| Formula | Symmetry | Case | Method | Result |
|---|---|---|---|---|
| Sc-Ir-Pt-Sn compound ScIrPtSn | I-4m2, tetragonal | - | r2SCAN meta-GGA | density of states within about 0.2 eV of the Fermi level 0.210 states/eV per atom; mean Fermi velocity 3.467 10⁵ m/s; Drude plasma energy (mean over directions) 2.154 eV; Drude plasma energy (in the basal plane) 1.669 eV; Drude plasma energy (along c) 2.890 eV; resistivity times mean free path, ρλ (mean over directions) 57.44 10⁻¹⁶ Ω m² |
| Ir-Ag compound Ir2Ag | I4/mmm, tetragonal | - | DFT (PBEsol) | density of states within about 0.2 eV of the Fermi level 0.868 states/eV per atom; mean Fermi velocity 3.655 10⁵ m/s; Drude plasma energy (mean over directions) 5.085 eV; Drude plasma energy (in the basal plane) 5.346 eV; Drude plasma energy (along c) 4.517 eV; resistivity times mean free path, ρλ (mean over directions) 9.340 10⁻¹⁶ Ω m² |
| Sn-Cu-In compound Sn2CuIn | P4/mmm, tetragonal | - | OFR2 | density of states within about 0.2 eV of the Fermi level 0.426 states/eV per atom; mean Fermi velocity 10.78 10⁵ m/s |
| Mn2InB2 (manganese indium boride) | Cmmm, orthorhombic | - | HSE06 hybrid DFT | density of states within about 0.2 eV of the Fermi level 0.208 states/eV per atom |
| SnSi4Ge2C | Pm, monoclinic | biaxial ε∥ = +1%, (001) plane | DFT-LDA | density of states within about 0.2 eV of the Fermi level 0.109 states/eV per atom; energy relative to the unstrained cell 1.882 meV/atom; mean in-plane stress, positive in tension 1.791 GPa |
| HfZrTa2Ge2 | I4mm | +1% uniaxial strain along [110] | HSE06 hybrid DFT | density of states within about 0.2 eV of the Fermi level 0.333 states/eV per atom; energy relative to the unstrained cell 1.862 meV/atom; uniaxial stress, positive in tension 3.218 GPa |
| ordered Ge0.25Si0.75 | R-3, rhombohedral | - | DFT (PBEsol) | density of states within about 0.2 eV of the Fermi level 0.131 states/eV per atom |
| Hf2SSe2Te | P3m1, trigonal | uniaxially strained by +1.5% along [11-20] | r2SCAN+rVV10 | density of states within about 0.2 eV of the Fermi level 0.162 states/eV per atom |